Simulation summary

According to r2SCAN+U, Cs5NiO2(O2)2 in P-1 (remark: the magnetic order is undecided) has a largest local moment of 0.83 μ_B, a magnetisation μ0M of 0.04 T and an energy advantage of parallel spin alignment over the best alternative arrangement of 0.0 meV per magnetic atom. According to r2SCAN+rVV10, Tl4Zr3Se8 in R-3m has a volume per atom of 27 Å3/atom. At the r2SCAN level, Ti3C2Cl2 in R-3m shows a shear modulus G of 36 GPa and a Young's modulus (Y) of 89 GPa. At the PBEsol level, a FePd2Be15(01-11) slab in P3m1 shows a specific surface energy of 2.5 J/m². According to Meep, on r2SCAN+rVV10 with the gap of HSE06, Ge3OF4 in P2_13 has a wire grid polarizer contrast ratio at 193 nm of 33.5 dB and a WGP transmittance at 193 nm of 29 %. According to r2SCAN+rVV10, Cd2GeTe4 in I-4 has a bulk elastic modulus of 32 GPa. According to r2SCAN, SrCa3Si8 in P-3m1 has a volume per atom of 22 Å3/atom. According to r2SCAN, CaMg2Se3 in P-3m1 has an ε_elec from r2SCAN of 5.59. At the r2SCAN level, Zr3MnFe8 in R3m shows a volume per atom of 14 Å3/atom. At the PBEsol level, LiPdGa in P-3m1 shows a resistivity ρ at 300 K of 8 μΩ-cm. At the r2SCAN level, Ba3AlO4F in I4/mcm (remark: without LO-TO splitting) shows an ω_max(Γ) of 702 cm^-1. According to HSE06, GaTaN2 in P6_3/mmc has a formation energy from the elements of -0.6 eV/atom. At the r2SCAN level, a Fe8Co3Au(113) slab in P4/mmm shows an electron work function of 4.8 eV. According to r2SCAN, the (010) surface of Mg6Pd3Sn in Cmmm has a specific surface energy of 0.7 J/m². At the Boltzmann equation in r2SCAN+rVV10 level, mercury sulfide in C2/c (temperature: 300) shows a BTE-calculated mean phonon thermal conductivity κph at room temperature using the r²SCAN functional of 1.11 W/mK, a minimum over directions of the lattice thermal conductivity κl at room temperature from r2SCAN Boltzmann transport of 0.80 W/mK, a lattice thermal conductivity anisotropy ratio κ_max/κ_min at room temperature (BTE, r2SCAN) of 1.91, an average phonon broadening relative to mode frequency at room temperature from the BTE with the r2SCAN functional of 4.20 % and a wave-like tunneling fraction of the lattice thermal conductivity at room temperature from the Boltzmann transport equation with r2SCAN of 10.67 %. At the r2SCAN, with HSE06's ε∞ level, Gd2WO6 in P2_12_12_1 shows a static dielectric constant κ of 19.